monoclinic hafnium oxide, complex of a N dopant on an O site and a Ba dopant on a Hf site (N_O–Ba_Hf), charge +2, spin 1/2, on the O site with 3 Hf at a mean 2.08 Å, about C1 symmetry, nucleus: O with 3 Hf at 2.06 to 2.10 Å, 2.53 Å from the atom with the most spin; DD-PBE0 on HSE06 geometries; a_iso(¹⁷O): -6.00 MHz; electron–nuclear dipolar coupling constant T for ¹⁷O (A∥ = A_iso + 2T): -4.43 MHz; ¹⁷O quadrupolar coupling constant CQ: -1.11 MHz; local spin population from Voronoi analysis: 0.024 electrons
ordered Hf₀.₅Zr₀.₅O₂ (space group Pc), complex of a W dopant on a Hf site and a Si dopant on a Hf site (W_Hf–Si_Hf), polar orthorhombic phase, Hf and Zr in alternate (001) planes, charge +1, spin 1/2, about C1 symmetry, nucleus: O with 1 W at 1.97 Å, 1 Hf at 2.18 Å and 1 Zr at 2.22 Å, 1.97 Å from the atom with the most spin; PBEsol on HSE06 geometries; a_iso(¹⁷O): 2.31 MHz; electron–nuclear dipolar coupling constant T for ¹⁷O (A∥ = A_iso + 2T): -7.57 MHz; ¹⁷O quadrupolar coupling constant CQ: 2.84 MHz; local spin population from Voronoi analysis: 0.061 electrons